{"formula": "Sr3VO5", "sg": "P4/mmm", "xc": "r2SCAN+U", "computed electronic band gap [eV]": 0.00}